WMo (P2<sub>1</sub>/m), (001) facet, 15.6 Å thick film by DFT-LDA -> work function 4.46 eV
Hf<sub>2</sub>ZrMoPb<sub>2</sub> (Immm), (001) facet, 22.7 Å thick film by GGA-PBEsol -> work function 4.10 eV